Calculations on Nb₃Al₂ [P4/mbm, No. 127] with MACE-MPA-0 (machine-learned potential) (remark: without LO-TO splitting) yield a highest Γ-point phonon frequency of 424 1/cm.

Calculations on TiNbCu₂Si₄ [P4mm, No. 99] with HSE06 yield an atomic volume of 13.7 Å^3/atom.